Calculated properties

HSE06 on r2SCAN geometries gives a Zn atom (bonded to 4 O; 3.74 Å from the defect) at an O vacancy (charge +2; the missing O was bonded to 1 In and 2 Zn; nearest metals Zn at 1.9 Å, Zn at 2.3 Å, In at 2.4 Å, Zn at 3.3 Å and In at 3.3 Å) in amorphous InGaZnO4 quenched at 270 K/ps (remark: such values missed their lab check; a learned potential made the glass) a C_Q(⁶⁷Zn) of -22.1 MHz.